Calculated properties

1. adsorbate-free Ru(0001), band of the symmetric Pt-C stretch of CH3 bonded to Pt (one mode per cell) at the reacting site after the step Pt(MeCp)Me3 → C9H15Pt* + H* (Pt(MeCp)Me3 dissociates at a C-H bond of the ring's methyl), lateral cell size 1.0 nm²: r2SCAN+rVV10 (remark: not checked against measurements; the product may have lower forms) integrated IR absorption intensity per cell, polarised along the surface normal 12 km/mol
2. a single Ti adatom on Al(111) under 3% of biaxial compression: RPBE (remark: the same calculation in r2SCAN+rVV10 missed its lab check on metal adatoms; functionals disagree on its spin) adatom adsorption energy E_ads (gas-phase atom as zero, negative if bound) -2.982 eV
3. CCCHCHCHCC adsorbate on Rh(100): r2SCAN+rVV10//rev-vdW-DF2 (remark: the same calculation in rev-vdW-DF2 missed its lab check) energy of formation from CH4(g) and H2(g) 7.37 eV
4. SiO2(101) (α-cristobalite, 4.9 single silanols/nm²), band of the rock of CH3 bonded to N (the 3rd highest in wavenumber of 3 such; 2 modes per cell) at the reacting site before the step O-Hf(C5H5)(NMe2)(OH)* + H2O → O-Hf(C5H5)(OH)2* + HNMe2 (earlier: HfCp(NMe2)3 binds at O-H and loses NMe2 as HNMe2, then H2O replaces the grafted group's NMe2 with OH, releasing HNMe2), lateral cell size 1.6 nm²: rev-vdW-DF2 (remark: not checked against measurements) integrated IR absorption intensity per cell, polarised along the surface normal 0.2 km/mol
5. ferroelectric orthorhombic HfO2, titanium-vacancy pair (Ti(Hf)–V(O)), charge -1, spin 1/2, on the O site with 4 Hf at a mean 2.18 Å, about C1 symmetry, nucleus: Hf with 6 O at 2.05 to 2.22 Å, 3.35 Å from the atom with the most spin, mean of 2 alike: PBEsol on HSE06 geometries (remark: hardly checked against measurements for such a metal; the electron may be partly the host's own; the isotropic part lacks core polarization) ¹⁷⁷Hf Fermi contact hyperfine interaction -14.2 MHz, ¹⁷⁷Hf anisotropic hyperfine parameter b (A∥ = a + 2b) -1.23 MHz
6. a-Si3N4 surface at coverages of 4.3 nm⁻² for NH2 and 4.3 nm⁻² for NH, etch step (*N)2(*NH)SiF + HF(g) + HF(g) → (*N)2SiF2 + *NH2 + HF(g) (HF breaking the Si-N back bond (to *NH), with a second HF as the proton's relay), fourfold-coordinated Si, initially 1.61 Å from F and 1.70/1.78/1.82 Å from its N neighbors, 1.70 Å bond dissociates, 1.16 nm² simulation cell: r2SCAN+rVV10 (remark: not checked against measurements; one patch of a glass that a learned potential made; one site of one small amorphous model; other bonds change too; the surface is metastable, as it has a lower form) ΔE on going from isolated reactants to isolated products at the preferred site among those tested 1.04 eV
7. unsupported (001) nanosheet comprising 6 cationic layers of m-Hf0.5Zr0.5O2 (P21/c), Hf and Zr in alternate planes, 2×1 cell, bare, doped with 1 N for O and 1 F for O per 53 Å² cell, dopants in the outermost cation layer at the face with the lower vacuum level before doping: PBEsol on r2SCAN+rVV10 geometries (remark: not checked against measurements) N solution energy with HF and NH3 as sources and H2O as sink 0.804 eV per N, change in the vacuum-level step ΔE_vac due to doping (high-E_vac minus low-E_vac surface, labeled before doping) 0.12 eV
8. an α-In2Se3-type monolayer of AlInTe3 (Te-Al-Te-In-Te from the bottom), the polar form is the one with its fourfold metal below, in a form that is polar, but stacked as AbBaC, on the polar form's lattice: r2SCAN+rVV10 (remark: not checked against measurements) relative energy (polar phase set to zero) -0.99 meV per 5-atom cell
9. amorphous Ga-Zn oxide (Ga:Zn = 1:2), Zn atom (with a share of the trapped electrons; neighbours O at 1.92, 2.02 and 2.26 Å; nearest metal Ga at 2.38 Å; 4.93 Å from the defect) at an O vacancy holding one H (charge -1; as H on metal; the missing O was bonded to 1 Ga and 2 Zn; nearest metals Zn at 1.3 Å, Zn at 2.0 Å, Ga at 2.7 Å, Ga at 3.2 Å and Ga at 3.4 Å): r2SCAN (remark: a learned potential made the glass; metals trap two of the electrons, and in HSE06 such forms are almost never as stable as charge +1) increase in s-electron count within the atomic sphere relative to the same atom without the defect 0.11
10. amorphous multicomponent oxide with In, Ga and Zn cations in a mole ratio of 5:1:6, Zn atom (bonded to 4 O; 2.90 Å from the defect) (the lower in shift of 2 such) at interstitial H (charge -1; as H on metal; nearest metals Zn at 1.7 Å, Zn at 1.8 Å, Zn at 2.9 Å, Zn at 2.9 Å and In at 3.1 Å): r2SCAN (remark: not checked against measurements; a learned potential made the glass; usually not the lowest form at this charge; without the cell's charged background, about 0.2 eV higher per unit of positive charge; with the core hole its sign may differ) Zn 1s binding energy shift in the initial-state approximation, relative to the Zn mean in the pristine film -0.14 eV, change in the atom's initial-state Zn 1s binding energy on introducing the defect 0.09 eV
11. bare Mo(110) substrate, ordered monolayer of the thiol C7H8S (R-SH → RS* + ½ H2, R = benzyl), 4.09 molecules/nm², 2 per cell: rev-vdW-DF2 average number of bonds anchoring the adsorbate to the surface 3.5 per molecule, mean d(S_mol–Mo_surf) 2.54 Å
12. protonolysis reaction TiI4 + CH3C(O)OH → Ti(CH3C(O)O)I3 + HI in the gas phase: transition-state theory with Eckart tunneling on ωB97M-V//ωB97X-D3(BJ) (remark: this method missed its lab check on rates) decadic logarithm of the reaction rate constant in cm³ per molecule per second at 100 °C in the high-pressure limit -16.8, decadic logarithm of the reaction rate constant in cm³ per molecule per second at 200 °C in the high-pressure limit -16.3, decadic logarithm of the reaction rate constant in cm³ per molecule per second at 300 °C in the high-pressure limit -15.9, decadic logarithm of the reaction rate constant in cm³ per molecule per second at 400 °C in the high-pressure limit -15.6